Computed values

Sc3Ni8Ga4 (Fm-3m); r2SCAN; mean Bader basin volume (Sc) 10.5 Å³; mean Bader basin volume (Ni) 13.6 Å³; mean Bader basin volume (Ga) 15.0 Å³
CsBe2PH2 (Cmcm); r2SCAN; mean Bader basin volume (Cs) 39.3 Å³; mean Bader basin volume (Be) 2.1 Å³; mean Bader basin volume (P) 37.6 Å³; mean Bader basin volume (H) 12.8 Å³
La2IrPd3Sb4 (P-4m2); r2SCAN; mean Bader basin volume (La) 23.2 Å³; mean Bader basin volume (Ir) 24.1 Å³; mean Bader basin volume (Pd) 20.9 Å³; mean Bader basin volume (Sb) 23.5 Å³
CaFe2O4-type strontium indium oxide; r2SCAN; mean Bader basin volume (Sr) 15.5 Å³; mean Bader basin volume (In) 11.8 Å³; mean Bader basin volume (O) 13.5 Å³
RbCo2Se3 (Cmcm); r2SCAN; mean Bader basin volume (Rb) 28.8 Å³; mean Bader basin volume (Co) 12.8 Å³; mean Bader basin volume (Se) 34.1 Å³
Pr2MoB2O9 (P-1); r2SCAN; mean Bader basin volume (Pr) 16.7 Å³; mean Bader basin volume (Mo) 10.6 Å³; mean Bader basin volume (B) 1.5 Å³; mean Bader basin volume (O) 14.9 Å³
ZrRh5Ga4 (P4/mmm); r2SCAN; mean Bader basin volume (Zr) 13.5 Å³; mean Bader basin volume (Rh) 17.2 Å³; mean Bader basin volume (Ga) 10.9 Å³
Ce2Ni2In (P4/mbm); r2SCAN; mean Bader basin volume (Ce) 20.4 Å³; mean Bader basin volume (Ni) 17.9 Å³; mean Bader basin volume (In) 25.0 Å³
KTlO (C2/m); r2SCAN; mean Bader basin volume (K) 21.0 Å³; mean Bader basin volume (Tl) 34.0 Å³; mean Bader basin volume (O) 15.4 Å³
HgCd(SCN)4 (cadmium tetrathiocyanatomercurate(II)) (I-4); r2SCAN; mean Bader basin volume (Hg) 23.0 Å³; mean Bader basin volume (Cd) 17.8 Å³; mean Bader basin volume (C) 11.5 Å³; mean Bader basin volume (N) 20.9 Å³; mean Bader basin volume (S) 28.8 Å³
RbVO2(HPO4) (Pbca); r2SCAN; mean Bader basin volume (Rb) 26.3 Å³; mean Bader basin volume (V) 7.0 Å³; mean Bader basin volume (H) 1.3 Å³; mean Bader basin volume (P) 2.8 Å³; mean Bader basin volume (O) 16.8 Å³
C49H26 (P1); r²SCAN+rVV10; mean Bader basin volume (C) 10.9 Å³; mean Bader basin volume (H) 6.9 Å³
Cs3Tm(PO4)2 (P-3m1); r2SCAN; mean Bader basin volume (Cs) 31.8 Å³; mean Bader basin volume (Tm) 12.4 Å³; mean Bader basin volume (P) 2.7 Å³; mean Bader basin volume (O) 16.2 Å³
LaCr4N4 (I4/m); r2SCAN; mean Bader basin volume (La) 16.7 Å³; mean Bader basin volume (Cr) 10.1 Å³; mean Bader basin volume (N) 10.9 Å³
LiThNS (P4/nmm); r2SCAN; mean Bader basin volume (Li) 3.4 Å³; mean Bader basin volume (Th) 20.5 Å³; mean Bader basin volume (N) 13.3 Å³; mean Bader basin volume (S) 33.3 Å³
Pb3GaCl7 (C2/m); r²SCAN+rVV10; mean Bader basin volume (Ga) 28.7 Å³; mean Bader basin volume (Pb) 23.7 Å³; mean Bader basin volume (Cl) 30.7 Å³
ErZnAsO (P4/nmm); r2SCAN; mean Bader basin volume (Er) 14.1 Å³; mean Bader basin volume (Zn) 13.4 Å³; mean Bader basin volume (As) 27.3 Å³; mean Bader basin volume (O) 12.3 Å³
CaRhSbO6 (P-31c); r2SCAN; mean Bader basin volume (Ca) 12.3 Å³; mean Bader basin volume (Rh) 10.3 Å³; mean Bader basin volume (Sb) 9.2 Å³; mean Bader basin volume (O) 14.3 Å³
BaRh2GaAs (I4mm); r2SCAN; mean Bader basin volume (Ba) 26.3 Å³; mean Bader basin volume (Rh) 19.9 Å³; mean Bader basin volume (Ga) 19.2 Å³; mean Bader basin volume (As) 21.6 Å³
Hg(SeH)Br (Cm); r²SCAN+rVV10; mean Bader basin volume (Hg) 26.3 Å³; mean Bader basin volume (H) 6.8 Å³; mean Bader basin volume (Se) 28.6 Å³; mean Bader basin volume (Br) 37.5 Å³
Bi3CoO7 (Ama2); r²SCAN+U; mean Bader basin volume (Bi) 16.2 Å³; mean Bader basin volume (Co) 7.8 Å³; mean Bader basin volume (O) 12.7 Å³
Pt5CdGe (P4/mmm); r2SCAN; mean Bader basin volume (Pt) 18.1 Å³; mean Bader basin volume (Cd) 13.1 Å³; mean Bader basin volume (Ge) 10.9 Å³
ZnGa14Sn (P4/mmm); r2SCAN; mean Bader basin volume (Zn) 16.6 Å³; mean Bader basin volume (Ga) 18.2 Å³; mean Bader basin volume (Sn) 22.3 Å³
HfZrPt4Zn2 (P4/mmm); r2SCAN; mean Bader basin volume (Hf) 11.9 Å³; mean Bader basin volume (Zr) 12.2 Å³; mean Bader basin volume (Pt) 20.0 Å³; mean Bader basin volume (Zn) 11.9 Å³
In5Sn (C2/m); r2SCAN; mean Bader basin volume (In) 26.6 Å³; mean Bader basin volume (Sn) 29.3 Å³
K2IF (P4/nmm); r²SCAN+rVV10; mean Bader basin volume (K) 21.2 Å³; mean Bader basin volume (I) 60.0 Å³; mean Bader basin volume (F) 17.6 Å³
Ti5Fe4Pt (P4/mmm); r2SCAN; mean Bader basin volume (Ti) 10.1 Å³; mean Bader basin volume (Fe) 16.9 Å³; mean Bader basin volume (Pt) 21.5 Å³
Rb4CeDy3S8 (R-3m); r²SCAN+rVV10; mean Bader basin volume (Rb) 27.3 Å³; mean Bader basin volume (Ce) 20.2 Å³; mean Bader basin volume (Dy) 16.0 Å³; mean Bader basin volume (S) 32.9 Å³
CaMnFeF6 (P42nm); r²SCAN+U; mean Bader basin volume (Ca) 11.7 Å³; mean Bader basin volume (Mn) 10.2 Å³; mean Bader basin volume (Fe) 10.0 Å³; mean Bader basin volume (F) 15.2 Å³
GdZnInTe3 (Cmcm); r²SCAN+rVV10; mean Bader basin volume (Gd) 18.5 Å³; mean Bader basin volume (Zn) 16.1 Å³; mean Bader basin volume (In) 29.3 Å³; mean Bader basin volume (Te) 41.1 Å³
C18H12O6Si (P-1); r²SCAN+rVV10; mean Bader basin volume (H) 6.8 Å³; mean Bader basin volume (Si) 4.6 Å³; mean Bader basin volume (C) 10.2 Å³; mean Bader basin volume (O) 17.1 Å³
DyRh2B2C (I4/mmm); r2SCAN; mean Bader basin volume (Dy) 15.0 Å³; mean Bader basin volume (Rh) 16.2 Å³; mean Bader basin volume (B) 5.4 Å³; mean Bader basin volume (C) 15.0 Å³